Simulation summary

α-cristobalite SiO2(101) with 4.9 single silanols per nm², reaction O-BiCl2* + Sb(SiMe3)3 → O-BiCl(Sb(SiMe3)2)* + SiMe3Cl (ligand swap with a co-reactant; following O-H* + BiCl3 → O-BiCl2* + HCl; the grafted Bi is bonded to one O of the surface), 1.63 nm² cell | transition-state theory on HSE06-D3(BJ)//r²SCAN+rVV10 (remark: not checked against measurements) | log10 of the rate constant of crossing the barrier in s⁻¹ (from the adsorbed state, 100 °C) -0.7 | log10 of the rate constant of crossing the barrier in s⁻¹ (from the adsorbed state, 200 °C) 2.0 | log10 of the rate constant of crossing the barrier in s⁻¹ (from the adsorbed state, 300 °C) 3.8 | log10 of the rate constant of crossing the barrier in s⁻¹ (from the adsorbed state, 400 °C) 5.0